GaN doped with mercury was studied in HSE06 level and multiphonon plus radiative capture, with detailed balance, where its DLTS peak temp. equals 562 K.
Al₁₂Ga₂₄N₃₆ doped with carbon was studied in HSE06 level and multiphonon plus radiative capture, with detailed balance, where its DLTS peak temp. equals 563 K.
Within HSE06 level and multiphonon plus radiative capture, with detailed balance, Al₈Ga₂₈N₃₆ doped with beryllium is found to have a DLTS peak temp. of 239 K.
Within HSE06 level and multiphonon plus radiative capture, with detailed balance, Al₁₇Ga₁₉N₃₆ doped with calcium is found to have a DLTS peak temp. of 457 K.
Within HSE06 level and multiphonon plus radiative capture, with detailed balance, the magnesium–arsenic defect pair in the Ga₃₂In₄N₃₆ lattice is found to have a DLTS peak temp. of 600 K.